Relaxed structures from a DFT study of Al(CH2CHCH2)(C2H5) adsorbed on Al-terminated NiAl(100)

They can include metastable forms and reference structures, such as a clean host or a free molecule. Learned potentials proposed many of the starting structures, and made any amorphous part.

A slab (Al49C5H10Ni36), relaxed in rev-vdW-DF2 with the first 48 atoms held:
100
Lattice="10.3862 0 0 -3.9947 9.5872 0 0 0 27.5" pbc="T T F"
Al 1.997 0.4 6
Al 5.992 1.198 6
Al -0.399 1.997 6
Al 3.595 2.796 6
Al 7.59 3.595 6
Al 1.198 4.394 6
Al 5.193 5.193 6
Al -1.198 5.992 6
Al 2.796 6.791 6
Al 6.791 7.59 6
Al 0.399 8.389 6
Al 4.394 9.188 6
Ni 0 0 7.44
Ni 3.995 0.799 7.44
Ni 7.989 1.598 7.44
Ni 1.598 2.397 7.44
Ni 5.593 3.196 7.44
Ni -0.799 3.995 7.44
Ni 3.196 4.794 7.44
Ni 7.19 5.593 7.44
Ni 0.799 6.392 7.44
Ni 4.794 7.19 7.44
Ni -1.598 7.989 7.44
Ni 2.397 8.788 7.44
Al 1.997 0.4 8.881
Al 5.992 1.198 8.881
Al -0.399 1.997 8.881
Al 3.595 2.796 8.881
Al 7.59 3.595 8.881
Al 1.198 4.394 8.881
Al 5.193 5.193 8.881
Al -1.198 5.992 8.881
Al 2.796 6.791 8.881
Al 6.791 7.59 8.881
Al 0.399 8.389 8.881
Al 4.394 9.188 8.881
Ni 0 0 10.321
Ni 3.995 0.799 10.321
Ni 7.989 1.598 10.321
Ni 1.598 2.397 10.321
Ni 5.593 3.196 10.321
Ni -0.799 3.995 10.321
Ni 3.196 4.794 10.321
Ni 7.19 5.593 10.321
Ni 0.799 6.392 10.321
Ni 4.794 7.19 10.321
Ni -1.598 7.989 10.321
Ni 2.397 8.788 10.321
Al 2.005 0.363 11.761
Al 5.998 1.22 11.772
Al -0.398 2.007 11.788
Al 3.632 2.803 11.761
Al 7.596 3.603 11.786
Al 1.19 4.389 11.789
Al 5.213 5.201 11.772
Al -1.203 5.984 11.786
Al 2.762 6.791 11.752
Al 6.791 7.568 11.772
Al 0.381 8.375 11.772
Al 4.381 9.219 11.752
Ni 1.651 2.361 13.142
Ni 3.995 0.799 13.239
Ni 3.202 4.823 13.187
Ni 4.704 7.25 13.193
Ni 2.382 8.798 13.179
Ni 6.367 9.57 13.187
Ni 8.017 1.665 13.286
Ni 5.659 3.234 13.318
Ni -0.808 4.001 13.262
Ni 7.249 5.553 13.308
Ni 0.748 6.34 13.286
Ni -1.608 7.913 13.318
Al 1.973 0.378 14.579
Al 5.988 1.179 14.587
Al 3.606 2.827 14.58
Al 5.173 5.264 14.57
Al 2.749 6.8 14.595
Al 6.717 7.581 14.57
Al 0.416 8.4 14.587
Al 4.368 9.228 14.595
Al -0.315 1.956 14.695
Al 1.27 4.332 14.696
Al 7.62 3.572 14.817
Al -1.166 5.973 14.818
C 7.685 3.745 16.829
C -1.301 5.846 16.829
Al 0.224 3.312 16.964
H 6.783 4.349 17.086
H -2.206 6.446 17.086
H 7.528 2.747 17.276
H -0.439 6.375 17.276
C -1.435 4.419 17.358
H 2.292 0.859 17.523
H 3.279 2.333 17.525
C 2.552 1.752 18.121
C 1.313 2.581 18.461
H -1.451 4.429 18.472
H 3.087 1.391 19.016
H 0.62 1.986 19.085
H 1.598 3.447 19.087

A slab (Al49C5H10Ni36), relaxed in rev-vdW-DF2 with the first 48 atoms held:
100
Lattice="10.3862 0 0 -3.9947 9.5872 0 0 0 27.5" pbc="T T F"
Al 1.997 0.4 6
Al 5.992 1.198 6
Al -0.399 1.997 6
Al 3.595 2.796 6
Al 7.59 3.595 6
Al 1.198 4.394 6
Al 5.193 5.193 6
Al -1.198 5.992 6
Al 2.796 6.791 6
Al 6.791 7.59 6
Al 0.399 8.389 6
Al 4.394 9.188 6
Ni 0 0 7.44
Ni 3.995 0.799 7.44
Ni 7.989 1.598 7.44
Ni 1.598 2.397 7.44
Ni 5.593 3.196 7.44
Ni -0.799 3.995 7.44
Ni 3.196 4.794 7.44
Ni 7.19 5.593 7.44
Ni 0.799 6.392 7.44
Ni 4.794 7.19 7.44
Ni -1.598 7.989 7.44
Ni 2.397 8.788 7.44
Al 1.997 0.4 8.881
Al 5.992 1.198 8.881
Al -0.399 1.997 8.881
Al 3.595 2.796 8.881
Al 7.59 3.595 8.881
Al 1.198 4.394 8.881
Al 5.193 5.193 8.881
Al -1.198 5.992 8.881
Al 2.796 6.791 8.881
Al 6.791 7.59 8.881
Al 0.399 8.389 8.881
Al 4.394 9.188 8.881
Ni 0 0 10.321
Ni 3.995 0.799 10.321
Ni 7.989 1.598 10.321
Ni 1.598 2.397 10.321
Ni 5.593 3.196 10.321
Ni -0.799 3.995 10.321
Ni 3.196 4.794 10.321
Ni 7.19 5.593 10.321
Ni 0.799 6.392 10.321
Ni 4.794 7.19 10.321
Ni -1.598 7.989 10.321
Ni 2.397 8.788 10.321
Al 1.996 0.408 11.745
Al 1.199 4.399 11.744
Al 6.013 1.193 11.784
Al -0.416 2.007 11.774
Al 3.603 2.788 11.756
Al 7.567 3.591 11.786
Al 5.197 5.183 11.763
Al -1.198 5.973 11.757
Al 2.82 6.77 11.77
Al 6.769 7.609 11.759
Al 0.416 8.412 11.759
Al 4.382 9.192 11.777
Ni -1.596 8.001 13.071
Ni 0.021 0.045 13.222
Ni 3.967 0.817 13.227
Ni 1.602 2.377 13.162
Ni 3.242 4.72 13.245
Ni 7.193 5.655 13.17
Ni 0.769 6.441 13.165
Ni 8.029 1.634 13.329
Ni 5.527 3.155 13.293
Ni -0.82 3.978 13.277
Ni 4.827 7.181 13.266
Ni 2.392 8.707 13.273
Al 1.198 4.444 14.487
Al 5.995 1.141 14.57
Al 7.533 3.65 14.604
Al 5.234 5.198 14.6
Al 2.797 6.717 14.599
Al 4.416 9.173 14.567
Al 2.004 0.358 14.697
Al -0.337 2.03 14.749
Al 3.532 2.771 14.746
Al -1.206 5.993 14.651
Al 6.841 7.609 14.69
Al 0.356 8.376 14.69
Al -1.571 7.852 16.521
C 1.831 1.246 16.618
C 0.391 1.792 16.63
C 2.953 2.299 16.633
H -0.274 1.067 17.132
H 3.842 1.886 17.141
H 0.334 2.729 17.218
H 2.647 3.192 17.213
H 1.962 0.569 17.477
C -1.494 7.813 18.507
H -0.075 6.139 18.616
H -1.773 5.639 18.678
H -2.481 8.087 18.917
H -0.783 8.581 18.853
C -1.068 6.422 19.002
H -1.015 6.379 20.102

A slab (Al49C5H10Ni36), relaxed in rev-vdW-DF2 with the first 48 atoms held:
100
Lattice="10.3862 0 0 -3.9947 9.5872 0 0 0 27.5" pbc="T T F"
Al 1.997 0.4 6
Al 5.992 1.198 6
Al -0.399 1.997 6
Al 3.595 2.796 6
Al 7.59 3.595 6
Al 1.198 4.394 6
Al 5.193 5.193 6
Al -1.198 5.992 6
Al 2.796 6.791 6
Al 6.791 7.59 6
Al 0.399 8.389 6
Al 4.394 9.188 6
Ni 0 0 7.44
Ni 3.995 0.799 7.44
Ni 7.989 1.598 7.44
Ni 1.598 2.397 7.44
Ni 5.593 3.196 7.44
Ni -0.799 3.995 7.44
Ni 3.196 4.794 7.44
Ni 7.19 5.593 7.44
Ni 0.799 6.392 7.44
Ni 4.794 7.19 7.44
Ni -1.598 7.989 7.44
Ni 2.397 8.788 7.44
Al 1.997 0.4 8.881
Al 5.992 1.198 8.881
Al -0.399 1.997 8.881
Al 3.595 2.796 8.881
Al 7.59 3.595 8.881
Al 1.198 4.394 8.881
Al 5.193 5.193 8.881
Al -1.198 5.992 8.881
Al 2.796 6.791 8.881
Al 6.791 7.59 8.881
Al 0.399 8.389 8.881
Al 4.394 9.188 8.881
Ni 0 0 10.321
Ni 3.995 0.799 10.321
Ni 7.989 1.598 10.321
Ni 1.598 2.397 10.321
Ni 5.593 3.196 10.321
Ni -0.799 3.995 10.321
Ni 3.196 4.794 10.321
Ni 7.19 5.593 10.321
Ni 0.799 6.392 10.321
Ni 4.794 7.19 10.321
Ni -1.598 7.989 10.321
Ni 2.397 8.788 10.321
Al 1.172 4.41 11.745
Al 1.97 0.393 11.785
Al 5.983 1.207 11.756
Al -0.394 1.979 11.756
Al 3.615 2.802 11.754
Al 7.599 3.584 11.771
Al 5.215 5.195 11.771
Al -1.212 5.998 11.775
Al 2.803 6.806 11.756
Al 6.807 7.568 11.802
Al 0.382 8.408 11.769
Al 4.416 9.177 11.759
Ni 2.401 8.826 13.139
Ni 3.978 0.814 13.244
Ni 7.982 1.556 13.203
Ni 1.627 2.462 13.165
Ni 5.649 3.172 13.238
Ni 3.169 4.819 13.162
Ni 0.807 6.443 13.158
Ni -0.831 3.982 13.252
Ni 7.238 5.489 13.321
Ni 4.775 7.189 13.254
Ni -1.564 8.019 13.281
Ni 6.328 9.489 13.368
Al -0.345 1.991 14.503
Al 1.987 0.449 14.604
Al 3.586 2.851 14.586
Al 1.175 4.428 14.583
Al 5.168 5.156 14.574
Al -1.129 6.016 14.609
Al 2.776 6.716 14.641
Al 6.811 7.495 14.634
Al 5.92 1.197 14.682
Al 0.45 8.398 14.716
Al 4.28 9.129 14.706
Al 7.636 3.522 14.781
H 8.744 0.73 16.443
C 6.693 1.463 16.554
C 7.735 0.326 16.694
C 7.282 2.889 16.679
Al 2.348 8.214 16.678
H 6.532 3.575 17.112
H 5.897 1.305 17.307
H 8.161 2.919 17.349
H 7.933 0.017 17.742
C 2.097 7.821 18.606
H 3.536 6.169 18.73
H 1.202 7.182 18.697
H 1.863 8.756 19.146
C 3.315 7.123 19.233
H 4.226 7.74 19.165
H 3.16 6.902 20.302

A slab (Al49C5H10Ni36), relaxed in rev-vdW-DF2 with the first 48 atoms held:
100
Lattice="10.3862 0 0 -3.9947 9.5872 0 0 0 27.5" pbc="T T F"
Al 1.997 0.4 6
Al 5.992 1.198 6
Al -0.399 1.997 6
Al 3.595 2.796 6
Al 7.59 3.595 6
Al 1.198 4.394 6
Al 5.193 5.193 6
Al -1.198 5.992 6
Al 2.796 6.791 6
Al 6.791 7.59 6
Al 0.399 8.389 6
Al 4.394 9.188 6
Ni 0 0 7.44
Ni 3.995 0.799 7.44
Ni 7.989 1.598 7.44
Ni 1.598 2.397 7.44
Ni 5.593 3.196 7.44
Ni -0.799 3.995 7.44
Ni 3.196 4.794 7.44
Ni 7.19 5.593 7.44
Ni 0.799 6.392 7.44
Ni 4.794 7.19 7.44
Ni -1.598 7.989 7.44
Ni 2.397 8.788 7.44
Al 1.997 0.4 8.881
Al 5.992 1.198 8.881
Al -0.399 1.997 8.881
Al 3.595 2.796 8.881
Al 7.59 3.595 8.881
Al 1.198 4.394 8.881
Al 5.193 5.193 8.881
Al -1.198 5.992 8.881
Al 2.796 6.791 8.881
Al 6.791 7.59 8.881
Al 0.399 8.389 8.881
Al 4.394 9.188 8.881
Ni 0 0 10.321
Ni 3.995 0.799 10.321
Ni 7.989 1.598 10.321
Ni 1.598 2.397 10.321
Ni 5.593 3.196 10.321
Ni -0.799 3.995 10.321
Ni 3.196 4.794 10.321
Ni 7.19 5.593 10.321
Ni 0.799 6.392 10.321
Ni 4.794 7.19 10.321
Ni -1.598 7.989 10.321
Ni 2.397 8.788 10.321
Al 2.036 0.392 11.749
Al -0.412 2.024 11.733
Al 6.798 7.59 11.739
Al 5.993 1.206 11.802
Al 3.605 2.781 11.781
Al 7.554 3.598 11.793
Al 1.186 4.391 11.768
Al 5.166 5.192 11.778
Al -1.195 5.963 11.769
Al 2.8 6.787 11.781
Al 0.444 8.387 11.786
Al 4.372 9.209 11.758
Ni 0.006 0.043 13.055
Ni 1.588 2.371 13.148
Ni -1.579 7.961 13.136
Ni 7.134 5.631 13.231
Ni 4.831 7.276 13.181
Ni 4.01 0.791 13.329
Ni 8.05 1.61 13.255
Ni 5.48 3.221 13.345
Ni -0.812 3.945 13.277
Ni 3.132 4.718 13.257
Ni 0.821 6.338 13.273
Ni 2.481 8.798 13.319
Al 1.985 0.305 14.603
Al 6.047 1.218 14.621
Al 7.545 3.624 14.602
Al 5.132 5.272 14.589
Al -1.237 6.001 14.589
Al 2.85 6.768 14.596
Al 6.815 7.654 14.608
Al 0.412 8.344 14.601
Al -0.327 1.969 14.67
Al 1.157 4.387 14.703
Al 4.484 9.207 14.73
Al 3.5 2.731 14.779
Al 0.087 0.008 16.538
C 1.276 3.515 16.539
C 2.724 2.977 16.643
C 0.164 2.445 16.691
H -0.806 2.929 16.916
H 3.354 3.734 17.142
H 2.787 2.057 17.256
H 1.097 4.271 17.328
H 0.38 1.856 17.608
H 7.105 7.006 18.142
H 5.349 7.218 18.208
C 6.473 9.085 18.461
C 6.299 7.571 18.641
H -2.97 9.424 18.925
H 9.655 0.043 18.973
H 6.305 7.277 19.703

A slab (Al49C5H10Ni36), relaxed in rev-vdW-DF2 with the first 48 atoms held:
100
Lattice="10.3862 0 0 -3.9947 9.5872 0 0 0 27.5" pbc="T T F"
Al 1.997 0.4 6
Al 5.992 1.198 6
Al -0.399 1.997 6
Al 3.595 2.796 6
Al 7.59 3.595 6
Al 1.198 4.394 6
Al 5.193 5.193 6
Al -1.198 5.992 6
Al 2.796 6.791 6
Al 6.791 7.59 6
Al 0.399 8.389 6
Al 4.394 9.188 6
Ni 0 0 7.44
Ni 3.995 0.799 7.44
Ni 7.989 1.598 7.44
Ni 1.598 2.397 7.44
Ni 5.593 3.196 7.44
Ni -0.799 3.995 7.44
Ni 3.196 4.794 7.44
Ni 7.19 5.593 7.44
Ni 0.799 6.392 7.44
Ni 4.794 7.19 7.44
Ni -1.598 7.989 7.44
Ni 2.397 8.788 7.44
Al 1.997 0.4 8.881
Al 5.992 1.198 8.881
Al -0.399 1.997 8.881
Al 3.595 2.796 8.881
Al 7.59 3.595 8.881
Al 1.198 4.394 8.881
Al 5.193 5.193 8.881
Al -1.198 5.992 8.881
Al 2.796 6.791 8.881
Al 6.791 7.59 8.881
Al 0.399 8.389 8.881
Al 4.394 9.188 8.881
Ni 0 0 10.321
Ni 3.995 0.799 10.321
Ni 7.989 1.598 10.321
Ni 1.598 2.397 10.321
Ni 5.593 3.196 10.321
Ni -0.799 3.995 10.321
Ni 3.196 4.794 10.321
Ni 7.19 5.593 10.321
Ni 0.799 6.392 10.321
Ni 4.794 7.19 10.321
Ni -1.598 7.989 10.321
Ni 2.397 8.788 10.321
Al 1.999 0.409 11.787
Al 6.03 1.205 11.763
Al -0.397 2.007 11.785
Al 3.587 2.792 11.789
Al 7.607 3.605 11.775
Al 1.191 4.389 11.786
Al 5.16 5.191 11.757
Al -1.2 5.971 11.774
Al 2.78 6.773 11.77
Al 6.78 7.62 11.756
Al 0.408 8.352 11.763
Al 4.403 9.209 11.768
Ni 4.051 0.765 13.138
Ni 5.599 3.211 13.196
Ni 7.1 5.654 13.203
Ni 4.779 7.201 13.191
Ni -1.61 7.973 13.193
Ni 2.407 8.78 13.211
Ni 0.023 0.07 13.275
Ni 8.049 1.637 13.319
Ni 1.584 2.409 13.254
Ni -0.743 3.957 13.31
Ni 3.141 4.739 13.286
Ni 0.786 6.322 13.32
Al 6.001 1.208 14.597
Al 7.568 3.664 14.574
Al 5.142 5.196 14.595
Al -1.27 5.985 14.574
Al 2.808 6.803 14.586
Al 6.77 7.641 14.596
Al 0.392 8.379 14.594
Al 4.387 9.173 14.586
Al 2.078 0.364 14.672
Al 3.664 2.732 14.699
Al -0.369 1.973 14.817
Al 1.228 4.376 14.819
C -0.289 2.132 16.83
C 1.105 4.237 16.832
Al 2.636 1.701 16.957
H 9.195 2.732 17.097
H 0.2 4.833 17.095
H -0.441 1.131 17.272
H 1.967 4.767 17.275
C 0.977 2.808 17.358
H 4.664 0.493 17.983
H -1.171 8.327 18.051
C 3.66 0.744 18.368
H 0.963 2.816 18.472
C -1.044 9.06 18.866
H 3.823 1.443 19.21
H -2.05 9.278 19.26
H -0.483 8.559 19.671
